First-principles data

GGA-PBEsol run on yttrium aluminum arsenide (Y2Al3As2) (No. 12) finished: ΔHf = -0.69 eV atom⁻¹
PET-OMat-S+D3(BJ) (machine-learned potential) run on rubidium gold chloride (RbAuCl3) (No. 12) finished: ΔHf = -1.25 eV atom⁻¹
r²SCAN run on ordered PdSe1.5S0.5 (No. 7) (remark: doubtful: it includes the strain energy of another functional's geometry) finished: ΔHf = -0.31 eV atom⁻¹
LAK run on nickel silver telluride (Ni2AgTe4) (No. 227) (remark: doubtful: it includes the strain energy of another functional's geometry) finished: ΔHf = -0.07 eV atom⁻¹
LDA run on In3Ga3PAs5 (Pmm2) finished: ΔHf = -0.25 eV atom⁻¹
GGA-PBE run on C5 N1 Nb6 (No. 162) finished: ΔHf = -0.62 eV atom⁻¹
r2SCAN+D3(BJ) run on gallium sulfide (GaS) (No. 166) (remark: doubtful: it includes the strain energy of another functional's geometry) finished: ΔHf = -0.81 eV atom⁻¹; vs expt.: GaS (P63/mmc): formation enthalpy -46.4 kcal/mol, or -1.01 eV/atom (298 K, combustion calorimetry)
r²SCAN run on Ge1 O8 Sn1 Ti2 (No. 143) finished: ΔHf = -2.39 eV atom⁻¹